With r²SCAN, we obtain for RbKCaF$_{4}$ (I4mm, #107) an energy of formation of -3.5 eV per atom.
Calculations on TiMo$_{8}$ (C2/m, #12) with r²SCAN yield an energy of formation of -0.1 eV per atom.
Calculations on Ba3Pd4In7 (C2/m) with r²SCAN yield an energy of formation of -0.6 eV per atom.
With r2SCAN+rVV10, we obtain for Cs$_{2}$NaCaCl$_{5}$ (Cmc2$_{1}$, #36) an energy of formation of -2.4 eV per atom.
Calculations on Ag$_{2}$AuF$_{3}$ (C2/m, #12) with r²SCAN yield an energy of formation of -1.0 eV per atom.
With r2SCAN+rVV10, we obtain for C$_{16}$H$_{16}$N$_{4}$O$_{4}$ (P$\bar{1}$, #2) an energy of formation of -0.3 eV per atom.
With r²SCAN, we obtain for TiFeAl (Pnma, #62) an energy of formation of -0.3 eV per atom.
Calculations on Ti2MnNi2Al5 (P4/mbm) with r²SCAN yield an energy of formation of -0.5 eV per atom.
Calculations on Na$_{3}$Ce$_{2}$MnSe$_{6}$ (C2/m, #12) with r2SCAN+rVV10 yield an energy of formation of -1.6 eV per atom.
With r²SCAN, we obtain for V$_{4}$C$_{2}$SbAs (P$\bar{6}$m2, #187) an energy of formation of -0.5 eV per atom.
Calculations on Hf$_{4}$PtN$_{2}$ (Cmcm, #63) with r²SCAN yield an energy of formation of -1.5 eV per atom.
Calculations on Ca$_{2}$Fe$_{12}$As$_{7}$ (Pm, #6) with r²SCAN yield an energy of formation of -0.2 eV per atom.
With r2SCAN+rVV10, we obtain for KS$_{3}$ (P2$_{1}$/c, #14) an energy of formation of -0.6 eV per atom.
Calculations on Al4SnS7 (Pmn21) with r²SCAN yield an energy of formation of -1.1 eV per atom.
Calculations on Ta$_{2}$Mn$_{3}$Sn (P6$_{3}$/mmc, #194) with r²SCAN yield an energy of formation of 0.0 eV per atom.
Calculations on Ag$_{2}$Al (P$\bar{6}$2m, #189) with r²SCAN yield an energy of formation of -0.1 eV per atom.